| formula | symmetry | case | method | remark | result | observed |
|---|---|---|---|---|---|---|
| a free-standing (110) film of 4 cation layers cut from rutile (P42/mnm) SnO2 | - | 2×1 cell, with 4 HF taken up on each face per 43 Å² cell | one-shot HSE06 on r2SCAN+rVV10 orbitals and geometries | this method missed its lab check; some molecules are loosely bound and turn easily; sensitive to the arrangement of H; the k-mesh can miss a band edge | ionisation energy (from the bulk band edge, mean of both faces) 9.76 eV | - |
| TaN | No. 189 | Cr atom occupying a Ta lattice site, most stable of the symmetry-inequivalent sites | DFT (r2SCAN) | - | Bader charge of Cr 1.05 e; magnetic moment of Cr 2.11 μB; relaxation volume -2.7 Å³; shortest Cr-N distance 1.98 Å | - |
| ZrSe2 under SnSSe (S-Sn-Se from the bottom), AbC BaC-stacked bilayer | - | registry given bottom first, anions in caps, strained to a shared lattice constant a | HSE06 on r2SCAN+rVV10 geometries | not checked against measurements | valence band maximum relative to the vacuum above (at Γ) -5.875 eV; share of the valence band maximum on layer 1 from the bottom 100 %; share of the valence band maximum on layer 2 from the bottom 0.00 %; conduction band minimum relative to the vacuum above (at M) -4.976 eV; share of the conduction band minimum on layer 1 from the bottom 32 %; share of the conduction band minimum on layer 2 from the bottom 68 % | - |
| 9.7 nm⁻² geminal-silanol α-quartz SiO2(0001) modified by 0.7 nm⁻² HF | - | recoil ejection of SiF(OH) from the surface, whole SiF(OH) group kicked along the outward surface normal, 2 Si–O bonds to the surface, group's Si atom 3.17 Å below the topmost atom, 1.44 nm² cell, 0 K | DFT (r2SCAN) | not checked against measurements | frozen-atom removal energy (to take neutral SiF(OH) far away with every atom frozen) 11.14 eV | - |
| In on Si's site near the interface of amorphous SiO2 on amorphous InGaZnO4 | - | 5.5 Å into the amorphous SiO2 from interface 1, at a site bonded to 4 O | TASK | one site in one model; shallow levels aren't counted | stable charge across the gap of amorphous InGaZnO4 -1 e | - |
| amorphous 1:4:1 indium-gallium-zinc oxide | - | O atom (bonded to 3 Ga; 2.58 Å from the defect) at interstitial H (charge -1; as H on metal; nearest metals Ga at 1.8 Å, In at 1.9 Å, Ga at 2.8 Å, Ga at 3.0 Å and Zn at 3.2 Å) | DFT (r2SCAN) | such values missed their lab check; a learned potential made the glass; usually not the lowest form at this charge | quadrupole coupling C_Q of ¹⁷O 6.26 MHz; field-gradient asymmetry η 0.27 | - |
| Si | No. 227 | Mo_i at the 90° Shockley partial, Burgers vector 1/6⟨112⟩, line along ⟨110⟩, glide plane (111), core structure: glide set, with the single-period reconstruction, one defect per 15.4 Å of line | DFT (r2SCAN) | this method missed its lab check; the clean core has a lower form, which was corrected for | binding energy to the dislocation (positive if they attract, charge 0) 0.58 eV; binding energy to the dislocation (positive if they attract, charge +1) 0.51 eV | - |
| diamond(111):H | - | neutral S atom on C's site, 0.88 nm² surface cell | rev-vdW-DF2//r2SCAN+rVV10 | r2SCAN+rVV10 missed its lab check; a carrier lies partly on the slab's underside; its electronic state is in doubt | segregation energy from the eighth atomic layer to the top atomic layer (negative if favourable) -5.61 eV; segregation energy from the eighth atomic layer to the fourth atomic layer (negative if favourable) -0.30 eV; segregation energy from the eighth atomic layer to the top atomic layer, with that site's H gone to the gas as ½ H2 (negative if favourable) -5.96 eV | - |
| ferroelectric orthorhombic HfO2 | - | W atom occupying a Hf lattice site, charge +1, spin 1/2, about C1 symmetry, nucleus: W with 7 O at 1.93 to 2.20 Å, part of the defect and with the most spin | PBEsol on HSE06 geometries | transition-metal guests' couplings missed their lab check; the electron may be partly the host's own; the orbital term is left out, and may be large; the isotropic part lacks core polarization | axial ¹⁸³W hyperfine coupling b (A∥ = a + 2b) -31.7 MHz | - |
| ZrSiO4 | I41/amd | P on Si's site next to interstitial H, charge -2, C1 symmetry, local vibrational mode: the 2nd highest of 2, a bend or wag of H across its bond to P | DFT (r2SCAN) | the structure may be metastable in r2SCAN | harmonic wavenumber 1517 cm-1 | - |
| gaseous GaMe3(thf) | - | name: trimethyl(tetrahydrofuran)gallium | binary-encounter-Bethe (BEB) theory on Hartree-Fock orbitals with an ωB97M-V threshold | not checked against measurements | electron energy at the peak of the ionization cross section 76 eV | - |
| non-crystalline Si3N4 with 4.3 F and 4.3 NH terminations per nm² | - | C atom (bonded to 3 H and O) of intact adsorbed MeOH, adsorbate coverage of 0.86 per nm² | HSE06 ΔSCF on r2SCAN+rVV10 geometries | its lab check passed, but had no case like this; one small patch, and a learned potential made the glass; the surface is metastable, as it has a lower form | core-level C 1s binding energy (from the vacuum level of the adsorbate-free surface, calibrated to one measured line) 292.24 eV | - |
| H2O* → OH* + H* step on the (111) facet of Ir precovered with 1.9 hfac per nm² | - | 1.61 nm² cell, hfac: hexafluoroacetylacetonate | optB88-vdW//rev-vdW-DF2 | not checked against measurements; the layer rearranges into a higher form than its reference, and a lower one may exist | reaction energy (each species adsorbed separately) 0.53 eV | - |
| (CH3)2NNH2* → N(CH3)2* + NH2* on Mo(110) precovered with 10.7 F atoms/nm² | - | surface cell area 1.12 nm² | harmonic transition-state theory on RPBE//rev-vdW-DF2 | the layer has a lower arrangement that the search missed; the layer rearranges into a higher form than its reference, and a lower one may exist; any barrier to entering the layer is left out; may be too fast, as any rise to the separated fragments isn't counted | log10 of the reaction probability per collision from the gas (300 °C, if the layer doesn't block it) -4.2 | - |
| monoclinic ZrO2 | No. 14 | Se atom occupying an O lattice site, 4-fold Zr-coordinated O site, mean distance 2.21 Å, total magnetic moment 0 μB for q = +6 and 1 μB for q = +5, metastable configuration for q = +6 | DFT (r2SCAN) | it has rearranged away from the named sites; one charge is never the lowest (negative U); an unsure charge correction | mass-weighted displacement ΔQ between the charge states (+6/+5) 8.48 amu^½ Å; largest displacement of an atom between the charge states (+6/+5) 0.70 Å | - |
| CoSi2-on-CoSi2(110) thermal ALD (Co/Si-terminated starting surface, CoCl2 pulse then SiH2I2 pulse) | - | doses: 10 Pa for 2 s then 100 Pa for 10 s, with 5 s purges | a mean-field microkinetic model on r2SCAN+rVV10//rev-vdW-DF2 (worse than guessing on published processes) | this model missed its lab check; growth may be false or begin too cold, as the functionals may put it too far downhill; growth from the precursor alone may be false; some by-products' volatility is assumed; the window has gaps; a dose's limit may be the assumed depth at some temperatures | lowest temperature of the ALD window (scanned from 50 to 400 °C) 50 °C | - |
| a-In-Zn-O (cation ratio In:Zn = 1:1) | - | O atom (bonded to 3 In and 1 Zn at 2.02 to 2.24 Å), defect-free quenched configuration #6 | HSE06 on r2SCAN geometries | such values missed their lab check; a learned potential made the glass | quadrupole coupling C_Q of ¹⁷O 2.39 MHz | - |
| orthorhombic Sb2Se3 | No. 62 | Au atom occupying a Sb lattice site, Wyckoff position 4c, coordinated by 6 Se at an average distance of 2.95 Å | hybrid DFT (HSE06) | - | lowest stable charge -2 e | - |
| bare Cu(100) | - | ordered monolayer of the alkyne C8H6 (R-C≡CH → RCC* + ½ H2, R = phenyl), 3.94 molecules per nm², 2 per cell | optB88-vdW on rev-vdW-DF2 geometries | not checked against measurements | reaction energy per molecule (from the uncoated surface and the gas, negative if favourable) -1.46 eV | - |
| Ge(110)–H (one H per surface Ge) after uptake of 17.7 O per nm² | - | 1.36 nm² surface cell | r2SCAN+rVV10 | a rebuilt layer, which a real surface needn't reach; this method missed its lab check on level shifts | shift of the vacuum level from the unmodified surface (against the potential deep in the slab) 1.98 eV | - |
| amorphous Ga2O3 | - | O atom (bonded to 3 Ga; 2.48 Å from the defect) at an O vacancy holding one H (charge -1; as H on metal; the missing O was bonded to 3 Ga; nearest metals Ga at 2.0 Å, Ga at 2.0 Å, Ga at 2.6 Å, Ga at 2.7 Å and Ga at 3.0 Å) | DFT (r2SCAN) | not checked against measurements; a learned potential made the glass; metals trap two of the electrons; without the cell's charged background, about 0.2 eV higher per unit of positive charge; with the core hole its sign may differ | initial-state O 1s binding-energy shift (relative to its element's mean in the defect-free film) 0.03 eV; initial-state O 1s binding-energy shift (relative to the same atom without the defect) -0.27 eV | - |
| single S atom on free-standing h-BN (monolayer), four-atom vacancy of one N and its three neighbours, 6 rim atoms → O | - | - | r2SCAN+rVV10 | not checked against measurements; roughly relaxed, and needn't be a minimum or a saddle | energy relative to the free atom (held at the neck of the widest channel) 0.65 eV | - |
| (10-10) face of AlN whose topmost Al atoms each carry one NH2 and whose topmost N atoms each carry one H | - | band of the N-H stretch of weakly hydrogen-bonded NH bonded to three Al (one mode per cell) at the reacting site before the step N-H* + N-Hf(NH2)3* → (N)2Hf(NH2)2* + NH3 (earlier: HfCl4 binds at N-H and loses Cl as HCl, then NH3 replaces the grafted group's Cl with NH2, releasing HCl (three times)), cell area 0.9 nm² | r2SCAN+rVV10 | rough for a hydrogen-bonded group | anharmonic wavenumber (Morse estimate) 3213 cm-1 | - |
| a-In-Zn-O (cation ratio In:Zn = 1:2) | - | Zn atom (neighbours O at 1.92, 1.93 and 1.95 Å; nearest metal In at 2.86 Å; 1.81 Å from the defect) at an O vacancy with one H 2.4 Å away (charge 0; as H on metal; the missing O was bonded to 2 In and 1 Zn; the metals nearest to the vacant site are In at 1.8 Å, Zn at 1.8 Å, In at 2.4 Å, In at 3.1 Å and Zn at 3.7 Å) | HSE06 on r2SCAN geometries | a learned potential made the glass; this form is never the stable one in HSE06 | net s spin on the atom (in its PAW sphere) 0.025 electrons; net p spin on the atom (in its PAW sphere) 0.045 electrons; net d spin on the atom (in its PAW sphere) 0.013 electrons | - |
| zinc-blende GaP | F-43m | Cu on Ga's site, net spin 2 μB at charge 0 and 1 μB at charge -1 | DD-r2SCAN | - | transition level above valence band (0/-1) 0.40 eV; transition level below conduction band (0/-1) 1.95 eV | GaP (F-43m): defect level above the valence band = 650 meV (for Cu, acceptor, photoconductivity); GaP (zincblende, F-43m): defect level above the valence band = 0.39 eV (for Cu, deep acceptor) |
| wurtzite GaN | P63mc | interstitial Fe, charge +2, 4 unpaired electrons, no free-carrier scattering, averaged over directions | r2SCAN + T-matrix and Boltzmann transport | this method missed its lab check on dopants that give free carriers; the defect's scattering is probably a little low; leaves out scattering by the defect's spin or reorientation | lattice thermal conductivity at 300 K (1e17 defects/cm³) 240 W/(m K); lattice thermal conductivity at 300 K (1e18 defects/cm³) 232 W/(m K); lattice thermal conductivity at 300 K (1e19 defects/cm³) 186 W/(m K); lattice thermal conductivity at 300 K (1e20 defects/cm³) 90.6 W/(m K); lattice thermal conductivity at 300 K (1e21 defects/cm³) 32.6 W/(m K) | - |
| amorphous In-Ga-Zn oxide (In:Ga:Zn = 10:1:1) | - | O atom (bonded to 3 In; 3.88 Å from the defect) at interstitial H (charge -1; as a hydroxyl; nearest metals In at 2.6 Å, In at 2.6 Å, In at 2.7 Å, In at 2.8 Å and In at 3.1 Å) | LAK on r2SCAN geometries | such values missed their lab check; a learned potential made the glass; it may ionize in a larger cell; metals trap two of the electrons, and in HSE06 such forms are almost never as stable as charge +1 | quadrupole coupling C_Q of ¹⁷O 4.31 MHz | - |
| gaseous MnCp(CO)2(NCMe) | - | name: (acetonitrile)dicarbonyl(cyclopentadienyl)manganese | binary-encounter-Bethe (BEB) theory on G0W0 levels//ωB97X-D3(BJ) | not checked against measurements | peak total electron-impact ionization cross section 30.2 Å²; electron energy at the peak of the ionization cross section 81 eV | - |
| V_O in amorphous Sn-Zn-O (Sn:Zn = 2:1 at. ratio) | - | Fermi level at the conduction band minimum (CBM), statistics over 12 possible electron trap sites | HISS | a learned potential made the glass; not checked against measurements | share of sites whose stable charge is +2 58 %; share of sites whose stable charge is 0 42 % | - |
| Rh(C2H4)2Cp adsorbed on Rh(211) precovered with 7.3 CO per nm² | - | surface cell area 1.78 nm² | rev-vdW-DF2 | this method missed its lab check on clean surfaces | formation energy (against Rh(C2H4)2Cp(g)) -1.56 eV; change in adsorption energy from the clean surface (positive if weaker) 1.41 eV | - |
| α-Al2O3 | No. 167 | defect pair of a C atom occupying an O lattice site and a Zn atom occupying an Al lattice site, charge -1, spin 1, about C1 symmetry, nucleus: Al with 5 O at 1.86 to 1.99 Å and 1 C at 1.94 Å, 1.94 Å from the atom with the most spin | PBEsol on HSE06 geometries | the isotropic part lacks core polarization | isotropic ²⁷Al hyperfine coupling a 29.5 MHz; axial ²⁷Al hyperfine coupling b (A∥ = a + 2b) 4.89 MHz | - |
| B on C's site near the interface of SiO2 on the polar faces of 4H-SiC | - | 6.4 Å into the 4H-SiC from interface 1, the Si face, (0001), of 4H-SiC against SiO2 | TASK | one site in one model; the same calculation in HSE06 missed its lab check | transition level above valence band of 4H-SiC (0/-1) 0.42 eV | - |